First-principles data

According to r2SCAN+rVV10, hexagonal Bi2Ca3Sb in P63/mcm, no. 193 has a shear modulus of elasticity of 19.6 GPa, a Young's modulus of elasticity of 50.4 GPa, a negative ratio of transverse to axial strain of 0.29, a density ρ of 5.45 g cm⁻³, a bulk modulus (K) of 39.0 GPa and an AU of 0.57.
At the r2SCAN+rVV10 shifted to the HSE06 gap level, triclinic C16H30Al2N2O2 in P-1, no. 2 shows a n (λ = 589 nm, E at 49° to c) of 1.58, an index of refraction at 589 nm for light polarized almost perpendicular to the ac-plane of 1.71 and a principal refractive index at 589 nm (39° from a) of 1.88.